DFT results

Within HSE06 (partly with r2SCAN force constants) + T-matrix and Boltzmann transport, the C_As defect in zincblende AlAs (F-43m, cubic) (1×10²⁰ cm⁻³ of defects in the -1 charge state, neglecting phonon-carrier scattering) (remark: the same calculation in r2SCAN missed its lab check on dopants that give free carriers; the defect's scattering is probably a little low) is found to have a mean phonon scattering rate at 0.5 THz due solely to defect-induced IFC changes of 0.0034 ns⁻¹, a mean phonon scattering rate at 1 THz due solely to defect-induced IFC changes of 0.079 ns⁻¹, a mean phonon scattering rate at 1.5 THz due solely to defect-induced IFC changes of 0.66 ns⁻¹, a mean phonon scattering rate at 2 THz due solely to defect-induced IFC changes of 3.4 ns⁻¹, a mean phonon scattering rate at 3 THz due solely to defect-induced IFC changes of 41 ns⁻¹ and a mean phonon scattering rate at 4 THz due solely to defect-induced IFC changes of 88 ns⁻¹.

Within r2SCAN on HSE06 geometries, the B_i defect in monoclinic HfO2 (charge 0, spin 1/2, about C1 symmetry, nucleus: Hf with 7 O at 2.10 to 2.21 Å and 1 B at 2.36 Å, 2.36 Å from the atom with the most spin) (remark: this charge is never the stable one) is found to have a ∫(ρ↑ − ρ↓) dV over the atom's Voronoi cell of 0.210 electrons.

Within r2SCAN+rVV10, Al0.75Sc0.25N:Zn,Si (8.33 and 8.33 cat%, respectively), layered hexagonal structure with the layers fixed flat (no applied stress, one SQS realization with cell contents Al28Sc12Si4Zn4N48) is found to have a V/N_cation of 21.27 Å³ and a c/a axial ratio of 1.262.

Within r2SCAN+rVV10 with HSE06 band edges, C on S's site in 2H-MoS2 (P63/mmc) is found to have an E(-1/0) - E_VBM of 0.71 eV and an E_CBM - E(-1/0) of 0.76 eV.

The W_Al defect in sapphire (Al2O3) was studied in DD-RSH-CAM (remark: spin-orbit coupling matters here, and is left out; less sure for a partly filled d or f shell; a charge may not be stable; an unsure finite-size correction; the host's gap may be too wide), where its E(-5/-4) - E_VBM equals 9.93 eV and its E_CBM - E(-5/-4) equals 0.05 eV.

The reaction MoO2Cl2 → MoO2Cl* + Cl* at a full inhibitor layer of butanal (bound by butanal → C4H7O* + ½ H2; 3.8 per nm²) on bare Ru(0001) (1.57 nm² cell, gas at 10 Pa) was studied in transition-state theory on optB88-vdW//r2SCAN+rVV10 (remark: not checked against measurements; from a constrained structure, not a true saddle; the product can fall back, so it assumes a further step that takes 1 s; the top lies beyond the product, and no barrier on the way was located; with estimated vibrations), where its log10 of the net rate per site in s⁻¹ at 250 °C, ignoring competing reactions equals -0.6.

Within r2SCAN+rVV10//rev-vdW-DF2, MoI4 adsorbed on Si-terminated tetragonal MoSi2(112) (remark: the same calculation in rev-vdW-DF2 missed its lab check; some starts fell apart, so it may be short-lived) is found to have an adsorption energy ΔE_ads (exothermic negative) of -3.49 eV and a formation energy w.r.t. Mo(s) + HI(g) + H2(g) of -4.84 eV.

The B_i defect in cubic Rh (Fm-3m, cubic) (lowest-energy site, B coordinated by 6 Rh, B from B2H6 with H2 released) was studied in PBEsol on rescaled r2SCAN geometries (remark: the same calculation in r2SCAN missed its lab check on heats of solution), where its E_sol (no ZPE) equals -0.07 eV and its E_sol incl. r2SCAN ZPE equals -0.39 eV.

Within ωB97M-V without VV10//ωB97X-D3(BJ), gaseous SeMe(CF3) (name: methyl(trifluoromethyl)selenium) is found to have a permanent dipole moment of 2.34 D.

Within LC-ωPBE-D3(BJ)/SMD//B3LYP-D4 with no outer waters, the aqueous conversion of [Ce(C6H4O2)(H2O)7]⁺ (tricapped trigonal prismatic, doublet, ligand bound by 2 phenolic O) to [Ce(C6H4O2)(H2O)5]⁺ (capped trigonal prismatic, doublet, ligand bound by 2 phenolic O) (balanced by liquid water; ligand, in any protonation state: catecholate) (remark: not checked against measurements) is found to have a standard Gibbs energy change at 25 °C of -20.6 kJ mol⁻¹.

Within r²SCAN, an O atom (bonded to 2 In and 1 Ga at 1.83 to 2.12 Å) in amorphous In-Ga-Zn oxide (In:Ga:Zn = 3:2:1) (defect-free, quenched sample 2) (remark: such values missed their lab check; a learned potential made the glass) is found to have a ¹⁷O NMR quadrupolar coupling parameter C_Q of 5.75 MHz and an electric field gradient asymmetry parameter of 0.46.

the dissociation of adsorbed MoO2I2 into adsorbed MoO2I and I on C-precovered Mo(110) (8.9 C atoms per nm²) (periodic surface cell of 1.12 square nanometres) was studied in harmonic transition-state theory on rev-vdW-DF2 (remark: this method missed its lab check on clean surfaces' barriers; the surface itself rearranges; the layer rearranges into a higher form than its reference, and a lower one may exist; the layer has a lower arrangement that the search missed; may include a further rebuilding of the surface; the products may have a lower form, or attract), where its log10 of the site-normalized backward rate constant in s⁻¹ at unit coverages, 300 °C equals 11.0.

Within r2SCAN+rVV10//rev-vdW-DF2, the surface reaction TiBr* + H* → Ti* + HBr* on the Al-terminated Al3Ti(110) surface (remark: the same calculation in rev-vdW-DF2 missed its lab check; the program warned about an electronic state; a lower minimum lies just before the saddle; the saddle is mainly another motion than the bond's breaking) is found to have a ΔE‡ from the separately adsorbed reactants of 2.55 eV.

the reaction acac* + N2H4* → Hacac* + NH2NH* on Cu(111) (Hacac: acetylacetone (enol), acac: acetylacetonate) was studied in rev-vdW-DF2 (remark: this method missed its lab check; a lower minimum lies just before the saddle), where its ΔE‡ from the separately adsorbed reactants equals 0.35 eV.

the reaction Si2* → 2 Si* on Si-terminated TaSi2(10-12) was studied in RPBE//rev-vdW-DF2 (remark: not checked against measurements; the surface itself rearranges), where its reaction energy at infinite separation of the adsorbed species equals 0.15 eV.

The Al_i defect in bixbyite In2O3 (each chemical potential set to the energy per atom of the pure element) was studied in r2SCAN with HSE06 band edges (remark: a lower state may be missing; an unsure finite-size correction; not checked against measurements), where its E_form (E_F at midgap) equals -4.69 eV and its thermodynamically stable charge state at E_F = E_VBM + E_g/2 equals 3 e.

Within r²SCAN, an In atom (bonded to 5 O; 3.27 Å from the defect) at an O vacancy (charge 0; the missing O was bonded to 2 In and 2 Ga; nearest metals Ga at 1.7 Å, In at 1.8 Å, In at 2.4 Å, Ga at 2.5 Å and In at 3.3 Å) in amorphous InGaZnO4 of low density (5.53 g/cm³) (remark: such values missed their lab check, which had only other elements; a learned potential made the glass; the sign means little, as η is near 1) is found to have a ¹¹⁵In quadrupolar coupling constant C_Q of 149 MHz and an electric field gradient asymmetry parameter of 0.99.

Ir self-diffusion along the Σ9 (114)[1-10] symmetric tilt grain boundary in fcc Ir was studied in r²SCAN (remark: this method missed its lab check), where its E_m(V_Ir) along [1-10] equals 1.04 eV, its E_m(V_Ir) along [22-1] equals 1.96 eV, its migration energy of the Ir self-interstitial atom (SIA) in the [1-10] direction equals 0.57 eV and its migration energy of the Ir self-interstitial atom (SIA) in the [22-1] direction equals 3.19 eV.

Within r2SCAN+rVV10, wurtzite AlN with Sc on 25% of the cation sites, with the dopants filling adjacent basal planes in turn (stress-free, Al36Sc12N48 cell) is found to have a Q_Bader(Sc), mean of 1.83 e, a Q_Bader(Al), mean of 2.49 e and a Q_Bader(N), mean of -2.33 e.

Within scalar-relativistic ωB97M-V, an isolated pair of neutral Y and Pd atoms (lowest electronic state found, classical scattering by the repulsive part of the potential, by centre-of-mass energy) (remark: not checked against measurements) is found to have a momentum transfer cross-section σ_mt at a collision energy of 100 eV of 4.60 Å², a momentum transfer cross-section σ_mt at a collision energy of 300 eV of 3.03 Å², a momentum transfer cross-section σ_mt at a collision energy of 1000 eV of 1.76 Å² and a momentum transfer cross-section σ_mt at a collision energy of 3000 eV of 0.928 Å².

Within optB88-vdW//rev-vdW-DF2, the reaction O2* → 2 O* on Al-terminated RuAl(100) precovered with 16.7 O per nm² (periodic surface cell of 1.07 square nanometres) (remark: the same calculation in rev-vdW-DF2 missed its lab check on clean surfaces' barriers; the surface itself rearranges; the layer rearranges into a lower form than its reference; the layer has a lower arrangement that the search missed; the barrier may be too high, as the path starts above the reactants' lowest state; counts from the reactant's rearranged layer; the top may be too high, as its layer is in a higher form than the reactant's; no saddle was found on the path) is found to have a maximum energy along the proposed path relative to the separately adsorbed products of 8.33 eV.

Within PW6B95-D3(BJ)//ωB97X-D3(BJ), the gas-phase reaction Si(CH3)3(NHSi(CH3)3) + Si(OH)3(Si(OH)3) → Si(CH3)3(Si(OH)3) + Si(CH3)3(NHSi(OH)3) (second reactant: a molecular model of an oxygen vacancy, which is an Si-Si bond; surface modeled: silica) (remark: not checked against measurements) is found to have an enthalpy of reaction at 298 K of -17.0 kJ mol⁻¹.

Within r²SCAN, a Ga atom (bonded to 4 O and 1 H; to 5 O without the defect; 1.78 Å from the defect) at an O vacancy holding two H (charge +2; as one H on metal and a hydroxyl; the missing O was bonded to 3 Ga; nearest metals Ga at 1.8 Å, Ga at 1.8 Å, Ga at 2.6 Å, Ga at 3.1 Å and Ga at 3.5 Å) in amorphous form of Ga2O3 (remark: such values missed their lab check; a learned potential made the glass) is found to have a ⁷¹Ga quadrupole coupling C_Q (eQV_zz/h) of -11.8 MHz and an electric field gradient asymmetry parameter of 0.08.

Within ωB97M-V//ωB97X-D3(BJ), the removal of one fluorine atom from an isolated WF3(NH2) molecule to leave WF2(NH2) (remark: not checked against measurements; a ground state's spin is unsure) is found to have a bond strength (BDE, 0 K) of 5.19 eV.

gaseous SiMe2Cl (name: chlorodimethylsilicon) was studied in CCSD(T)//ωB97X-D3(BJ), where its adiabatic electron affinity E_ea equals 1.56 eV.

one Ti atom on free-standing graphene with a divacancy whose 4 rim atoms are replaced by O (at the transition state for passing through) was studied in r2SCAN+rVV10, where its out-of-plane distance from the center plane of the sheet equals 0.00 Å, its Bader charge on the Ti atom equals 1.43 e, its Hirshfeld-partitioned spin magnetization on Ti equals 1.87 μB, its net spin magnetization equals 2.08 μB, its shortest titanium–oxygen distance equals 1.97 Å and its energy cost of deforming the sheet equals 0.85 eV.

Within r2SCAN on r2SCAN+rVV10 geometries, a C atom (in C5H15N2Si; bonded to 3 H and Si) of the adsorbed product of the step O-H* + SiMe2(NMe2)2 → O-SiMe(NMe2)2* + CH4 on a-SiO2 (4.1 OH/nm²) (adsorbed at a surface density of 0.69 × 10¹⁴ per cm²) (remark: one small patch, and a learned potential made the glass; the surface is metastable, as it has a lower form; the product may have lower forms) is found to have a Bader atomic charge q(C) in the electronic ground state of -0.80 e, a C Bader charge (core-hole state, incl. hole charge) of -1.40 e and a ΔN_Bader of the adsorbate (core-hole state minus ground state, overestimates charge transfer) of 0.07.

the reaction Ni(iPr-amd)* → Ni* + iPr-amd* on Ni-terminated δ-Ni2Si(100) (axes b < a < c) (iPr-amd: N,N'-diisopropylacetamidinate) was studied in RPBE//rev-vdW-DF2 (remark: this method puts whole depositions too far uphill), where its reaction energy at infinite separation of the adsorbed species equals -0.25 eV.

Within GGA-PBEsol, randomly placed Al atoms on Mo sites in Mo2N (I41/amd) (12.0 per 100 lattice sites, or 18% of the Mo sites) (remark: the perfect host distorts too; even the perfect host changes shape in PBEsol, so it may not keep this structure) is found to have a mass density of 8.60 g cm⁻³ and a relative volume difference from the pristine crystal with the same number of sites (uncertain by 0.5 percentage points or more) of -1.9 %.

Within RPBE on rescaled r2SCAN geometries, a free-standing (111) slab, 0.71 nm thick, of cubic Al3 Sc1 (Pm-3m, cubic) (3 atomic layers thick, top surface covered by an ordered chlorine overlayer at 3.5 atoms nm⁻²) (remark: this method missed its lab check on elements' work functions) is found to have a (Φ_top + Φ_bottom)/2 of 4.25 eV.

Within rev-vdW-DF2//PBE0-D3(BJ), the gas-phase reaction Sc(Me-amd)Cp2 → Sc(CH3NC(CH3)NCH2)Cp2 + H (Me-amd: N,N'-dimethylacetamidinate) (remark: not checked against measurements) is found to have a reaction enthalpy at 298 K of 342.3 kJ mol⁻¹.

Within r²SCAN, an O atom (bonded to 2 In and 1 Zn; 3.93 Å from the defect) at interstitial H (charge -1; as a hydroxyl; nearest metals In at 2.6 Å, In at 2.6 Å, Ga at 2.6 Å, In at 3.0 Å and In at 3.1 Å) in amorphous In-Ga-Zn oxide (In:Ga:Zn = 2:1:1) (remark: such values missed their lab check; a learned potential made the glass; it may ionize in a larger cell; metals trap two of the electrons, and in HSE06 such forms are almost never as stable as charge +1; includes a lasting rearrangement of the glass) is found to have a ¹⁷O NMR quadrupolar coupling parameter C_Q of 3.64 MHz and an electric field gradient asymmetry parameter of 0.87.